First-principles data

| crystal | symmetry | case | lab value | theory | remark | result |
|---|---|---|---|---|---|---|
| cubic BaTiO3 | Pm-3m | - | band gap 3.41 eV (thermal gap from high-temperature equilibrium conductivity (above 600 C), conductivity minimum vs PO2) | PBE | - | calculated direct gap E_g,dir 1.926 eV |
| orthorhombic copper tin antimonide Cu₁₂Sn₃Sb | Pmm2, #25 | under biaxial strain of +1.5% in the (001) plane | - | r2SCAN | - | lattice constant a 5.535 Å; lattice parameter b 8.647 Å; c-axis lattice parameter 4.758 Å; crystallographic density D_x 9.045 g/cm3; average nearest-neighbour interatomic distance 2.620 Å; distance from copper to the closest atom in its first coordination shell 2.588 Å |
| tetragonal TiSi₂C₃ | I-4m2, #119 | under biaxial strain of -1% in the (001) plane | - | LDA | - | elastic strain energy 2.675 meV atom⁻¹; average in-plane normal stress (+ tensile, − compressive) -3.617 GPa |
| cubic BaAl₂ intermetallic | Fd-3m, #227 | - | - | PBEsol | without LO-TO splitting | highest optical phonon frequency at Γ 269 1/cm |
| trigonal indium gallium aluminum nitride InGaAlN₃ | P3m1, #156 | - | - | MACE-MPA-0 (machine-learned potential) | - | polycrystalline shear modulus in the Voigt-Reuss-Hill approximation 80.68 GPa; polycrystalline Young's modulus (Hill) 206.4 GPa; C11 292.0 GPa; C12 98.40 GPa; C13 74.34 GPa; C33 324.6 GPa |
| HfTiCr2N4 | P2/m | on the lattice of HfTiV2N4 | - | optB88-vdW | - | total magnetic moment per atom 0.5 μB per atom |
| cubic Be₄CuAl intermetallic | F-43m, #216 | under biaxial strain of -4.5% in the (110) plane | - | vdW-DF2 | - | near-Fermi-level density of states (DOS, window half-width ≈ 0.2 eV) 0.142 states/eV per atom |
| Al8Te4Se3S | P3m1 | -3.6% biaxial strain in the (0001) plane | - | r2SCAN+D3(BJ) | - | volume per atom 26 Å³ per atom |
| BaSn3O4 | - | sheet | - | SevenNet-l3i5 (machine-learned potential) | - | formation energy from the elements -1.6 eV atom⁻¹ |
| CdCuGa4O8 | F-43m | - | - | PBEsol | - | volume per atom 11 Å³ per atom |
| orthorhombic lead hafnium titanium oxide Pb₃HfTi₂O₉ | Pmm2, #25 | - | - | PBEsol | - | calculated band gap 2.1 eV |
| cubic europium osmium antimonide EuOs₄Sb₁₂ | Im-3, #204 | - | - | r2SCAN | - | largest single-site spin moment (m_max) 6.872 μ_B |
| monoclinic tantalum niobium nitride Ta₃Nb₄N₇ | C2/m, #12 | - | - | MS2 | - | calculated band gap 0.0 eV |
| monoclinic HZO (HfZrO₄) | Pc, #7 | +1% strain applied along the [001] axis | - | PBE | - | hole effective mass (harmonic mean over directions) 1.905 m₀; elastic strain energy 0.839 meV atom⁻¹; uniaxial stress (tension positive) 2.601 GPa |
| tetragonal SnSi₃Ge₄ | I-42m, #121 | +3.6% [001]/[110] shear strain | - | PBEsol | without LO-TO splitting | highest optical phonon frequency at Γ 403 1/cm |
| tetragonal strontium ruthenium niobium oxide Sr₂RuNbO₆ | I4/m, #87 | under biaxial strain of +0.8% in the (001) plane | - | PBEsol | - | total magnetic moment per atom 0.1 μB per atom |